## Zn6In3GaAl2S15 in P31m
optB86b-vdW results
density: 4.03 g/cm³
energy relative to the most stable decomposition products: 68 meV atom⁻¹